Simulation summary

At the r²SCAN+rVV10//rev-vdW-DF2 level, cyclo[C(CHCH2)CHCHCHCH]* + O* → cyclo[C(CHCH)CHCHCHCH]* + OH* on Rh(100) (remark: the same calculation in rev-vdW-DF2 missed its lab check) shows a ΔE‡ from the separately adsorbed reactants of 1.29 eV. At the optB88-vdW//rev-vdW-DF2 level, the step CH3CH2OH* + F* → CH3CH2O* + HF* on Ru(0001) with a preadsorbed F coverage of 11.8 nm⁻² (1.02 nm² cell) (remark: the same calculation in rev-vdW-DF2 missed its lab check on clean surfaces' barriers) shows a ΔE‡ from the separately adsorbed reactants of 1.23 eV. At the optB88-vdW//rev-vdW-DF2 level, the reaction Hf(N(CH3)2)3(Cp)* + H* → Hf(N(CH3)2)2(Cp)* + HN(CH3)2* on Si-terminated HfSi(210) (axes b < c < a) (remark: the same calculation in rev-vdW-DF2 missed its lab check; only an estimate, as no saddle converged) shows a ΔE‡ from the separately adsorbed reactants of 1.67 eV. At the optB88-vdW//rev-vdW-DF2 level, the reaction Ir(hfac)(CO)2* + O* → Ir(CF3C(O)CC(CF3)O)(CO)2* + OH* on Ir(111) precovered with 5.0 O per nm² (1.61 nm² cell, hfac: hexafluoroacetylacetonate) (remark: the same calculation in rev-vdW-DF2 missed its lab check on clean surfaces' barriers) shows a ΔE‡ from the separately adsorbed reactants of 2.01 eV. At the RPBE//rev-vdW-DF2 level, the reaction HI* + O* → OH* + I* on Al/Cu-terminated θ-CuAl2(101) shows a ΔE‡ from the separately adsorbed reactants of 0.19 eV. At the optB88-vdW//rev-vdW-DF2 level, the reaction Si3H8* + Cl* → SiH3SiH2SiH2* + HCl* on Si-terminated Mo3Si(110) precovered with 8.9 Cl per nm² (1.35 nm² cell) (remark: the same calculation in rev-vdW-DF2 missed its lab check on clean surfaces' barriers; the layer rearranges into a higher form than its reference, and a lower one may exist; the barrier may be too high, as the path starts above the reactants' lowest state) shows a ΔE‡ from the separately adsorbed reactants of 3.79 eV. At the optB88-vdW//rev-vdW-DF2 level, the surface reaction between Al(CH3)3* and MoF6* giving Al(CH3)3F* and MoF5* on molybdenum (111) (remark: the same calculation in rev-vdW-DF2 missed its lab check; the path may rise further; a lower minimum lies just before the saddle; only an estimate, as no saddle converged; further bonds break past the saddle) shows a ΔE‡ from the separately adsorbed reactants of 0.11 eV. According to r²SCAN+rVV10//rev-vdW-DF2, the reaction TiCl4* + SiCl3* → TiCl3* + SiCl4* on Si/Ti-terminated C54-TiSi2(131) (axes a < b < c) (remark: the same calculation in rev-vdW-DF2 missed its lab check; further bonds break past the saddle) has a ΔE‡ from the separately adsorbed reactants of 1.52 eV. According to rev-vdW-DF2, the reaction Al(C2H5)3Cl* + ZrCpCl2* → Zr(C2H5)CpCl2* + Al(C2H5)2Cl* on Al-terminated D023-ZrAl3(110) (remark: this method missed its lab check; further bonds break past the saddle) has a ΔE‡ from the separately adsorbed reactants of 1.32 eV. At the optB88-vdW//rev-vdW-DF2 level, the reaction MoO(OH)Cl2* + H* → MoOCl2* + H2O* on Mo/Si-terminated tetragonal MoSi2(110) (remark: the same calculation in rev-vdW-DF2 missed its lab check; the saddle is only one stage's, and another may be higher; DFT didn't follow the whole path) shows a ΔE‡ from the separately adsorbed reactants of 1.47 eV. According to RPBE//rev-vdW-DF2, the reaction Sc(N(CH3)2)2* + H* → Sc(N(CH3)2)* + HN(CH3)2* on Sc/Si-terminated ScSi(010) (axes c < a < b) (remark: the saddle is only one stage's, and another may be higher; a lower minimum lies just before the saddle; DFT didn't follow the whole path) has a ΔE‡ from the separately adsorbed reactants of 1.29 eV. At the RPBE//rev-vdW-DF2 level, Pt(acac)2* + O* → Pt(CH3C(O)CHC(CH2)O)(acac)* + OH* on Pt(111) (acac: acetylacetonate) (remark: the barrier may be too low, as DFT didn't follow the whole path) shows a ΔE‡ from the separately adsorbed reactants of 0.92 eV. According to RPBE//rev-vdW-DF2, the reaction of adsorbed Ni(C2H5)Cl with adsorbed H to form adsorbed NiCl and adsorbed C2H6 on the Al-terminated (10-11) facet of Ni2Al3 (remark: the saddle is only one stage's, and another may be higher; DFT didn't follow the whole path) has a ΔE‡ from the separately adsorbed reactants of 0.87 eV. According to optB88-vdW//rev-vdW-DF2, the elementary step WF6* + Al* → WF5* + AlF* on W(110) (remark: the same calculation in rev-vdW-DF2 missed its lab check; an adsorbed state has a lower form, perhaps behind a barrier; the saddle is only one stage's, and another may be higher; DFT didn't follow the whole path) has a ΔE‡ from the separately adsorbed reactants of 0.24 eV. According to optB88-vdW//rev-vdW-DF2, the reaction H2* + Cl* → HCl* + H* on Ni/Si-terminated NiSi(010) (axes b < a < c) (remark: the same calculation in rev-vdW-DF2 missed its lab check) has a ΔE‡ from the separately adsorbed reactants of 0.87 eV. According to optB88-vdW//rev-vdW-DF2, the reaction Co(tmeda)Cl* + Al(CH3)3Cl* → Co(tmeda)(CH3)Cl* + Al(CH3)2Cl* on Co(0001) (tmeda: tetramethylethylenediamine) (remark: the same calculation in rev-vdW-DF2 missed its lab check; a pose with a barely broken bond is lower; a bond is so stretched that an adsorbate may be little more than its pieces; the barrier may be far too high, as the path may not begin at the reactant's lowest pose; the path's real top is probably higher; only an estimate, as no saddle converged; a reactant or product has no intact minimum) has a ΔE‡ from the separately adsorbed reactants of 1.09 eV. According to r²SCAN+rVV10//rev-vdW-DF2, the reaction Hf(NH)Br2* + H* → Hf(NH)Br* + HBr* on the Hf/N-terminated HfN(100) surface (remark: the same calculation in rev-vdW-DF2 missed its lab check; freeing the products takes more than this barrier; the path's real top is probably higher; only an estimate, as no saddle converged; a reactant or product has no intact minimum) has a ΔE‡ from the separately adsorbed reactants of 2.97 eV. According to r²SCAN+rVV10//rev-vdW-DF2, the reaction NH3* + Cl* → NH2* + HCl* on the Si/Ti-terminated Ti5Si3(0001) surface (remark: the same calculation in rev-vdW-DF2 missed its lab check; run without spin, with rev-vdW-DF2's change with spin added; the program warned about an electronic state) has a ΔE‡ from the separately adsorbed reactants of 2.52 eV. At the r²SCAN+rVV10//rev-vdW-DF2 level, the reaction TaCp2* + H* → Ta(Cp)* + CpH* on Si-terminated TaSi2(10-12) (remark: the same calculation in rev-vdW-DF2 missed its lab check; the saddle is only one stage's, and another may be higher; the barrier may be far too high, as the path may not begin at the reactant's lowest pose; DFT didn't follow the whole path) shows a ΔE‡ from the separately adsorbed reactants of 1.23 eV. At the optB88-vdW//rev-vdW-DF2 level, the reaction Al(CH3CH(CH2)CH3)2* + Ni(tmeda)Cl2* → Al(CH3CH(CH2)CH3)2Cl* + Ni(tmeda)Cl* on Al-terminated NiAl(100) (tmeda: tetramethylethylenediamine) (remark: the same calculation in rev-vdW-DF2 missed its lab check; the saddle has no imaginary mode on a rigid slab; the barrier may be far too high, as the path may not begin at the reactant's lowest pose) shows a ΔE‡ from the separately adsorbed reactants of 0.94 eV.